First-principles data

[DFT (r2SCAN)] triclinic LaAg2CuF8 in P-1, #2: formation energy from the elements = -2.42 eV/atom
[DFT (r2SCAN)] orthorhombic Hf5TaRu6 in Immm, #71: formation energy from the elements = -0.78 eV/atom
[DFT (r2SCAN)] monoclinic Ca2RuSn2 in C2/m, #12: formation energy from the elements = -0.52 eV/atom
[r2SCAN+U] tetragonal KBaNpO4 in I4mm, #107: formation energy from the elements = -2.99 eV/atom
[r2SCAN+rVV10] monoclinic HgAu2Cl8 in C2/c, #15: formation energy from the elements = -0.57 eV/atom
[DFT (r2SCAN)] rhombohedral Sc4CoRh2Ga in R-3m, #166: formation energy from the elements = -0.75 eV/atom
[DFT (r2SCAN)] monoclinic IrV2Te6 in C2/m, #12: formation energy from the elements = -0.38 eV/atom
[r2SCAN+U] Mg14NiCrO16 in P4/mmm: formation energy from the elements = -2.84 eV/atom